Formula & Space group & Theory & Remark & Result & experimental value \\
\hline
Mn$_{6}$P$_{2}$Se$_{3}$ & #166 & r²SCAN+rVV10 & - & maximum local moment m$_{max}$ 4.34 Bohr magnetons; μ$_{0M}$ 0.00 T; lowest energy among non-FM spin configurations, referenced to FM -233 meV per magnetic atom & - \\
CrF3 & Pnma & r²SCAN+U & - & maximum local moment m$_{max}$ 2.39 Bohr magnetons; μ$_{0M}$ 0.00 T; lowest energy among non-FM spin configurations, referenced to FM -10 meV per magnetic atom & CrF3 (rhombohedral VF3 type, R-3c): ordered moment 3 μB (for Cr, neutron diffraction) \\
KMnWBr6 & P2221 & r²SCAN+U+rVV10 & - & maximum local moment m$_{max}$ 4.52 Bohr magnetons; μ$_{0M}$ 0.00 T; lowest energy among non-FM spin configurations, referenced to FM -117 meV per magnetic atom & - \\
calcium ferrite-type NaV$_{2}$O$_{4}$ & - & r²SCAN+U & - & maximum local moment m$_{max}$ 1.46 Bohr magnetons; μ$_{0M}$ 0.49 T; lowest energy among non-FM spin configurations, referenced to FM 15 meV per magnetic atom & - \\
SrEu(HF$_{2}$)$_{2}$F$_{2}$ & #99 & r2SCAN & the magnetic order is undecided & maximum local moment m$_{max}$ 6.80 Bohr magnetons; μ$_{0M}$ 0.59 T; lowest energy among non-FM spin configurations, referenced to FM 0.0 meV per magnetic atom & - \\
BaMnFe$_{3}$O$_{7}$ & #4 & r²SCAN+U & - & maximum local moment m$_{max}$ 3.92 Bohr magnetons; μ$_{0M}$ 0.00 T; lowest energy among non-FM spin configurations, referenced to FM -240 meV per magnetic atom & - \\
NiCoO$_{3}$ & #166 & r2SCAN & - & maximum local moment m$_{max}$ 1.57 Bohr magnetons; μ$_{0M}$ 0.00 T; lowest energy among non-FM spin configurations, referenced to FM -5 meV per magnetic atom & - \\
FeB$_{2}$ (iron diboride) & #59 & r2SCAN & - & maximum local moment m$_{max}$ 0.46 Bohr magnetons; μ$_{0M}$ 0.00 T; modulus of the electron spin polarization P(E$_{F}$) 0.0 %; lowest energy among non-FM spin configurations, referenced to FM -13.9 meV per magnetic atom & - \\
Li2NiMn2O6 & C2/m & r2SCAN & the magnetic order is undecided & maximum local moment m$_{max}$ 2.51 Bohr magnetons; μ$_{0M}$ 0.00 T; lowest energy among non-FM spin configurations, referenced to FM -29.1 meV per magnetic atom & - \\
CuCl$_{2}$·2H$_{2}$O & #53 & r²SCAN+rVV10 & - & maximum local moment m$_{max}$ 0.68 Bohr magnetons; μ$_{0M}$ 0.00 T; lowest energy among non-FM spin configurations, referenced to FM -1 meV per magnetic atom & - \\
CoFeO$_{2}$ & #39 & r2SCAN & - & maximum local moment m$_{max}$ 3.07 Bohr magnetons; μ$_{0M}$ 0.00 T; modulus of the electron spin polarization P(E$_{F}$) 0.0 % & - \\
ludlockite PbFe$_{4}$As$_{10}$O$_{22}$ & - & r²SCAN+U+rVV10 & - & maximum local moment m$_{max}$ 4.02 Bohr magnetons; μ$_{0M}$ 0.00 T; lowest energy among non-FM spin configurations, referenced to FM -17 meV per magnetic atom & - \\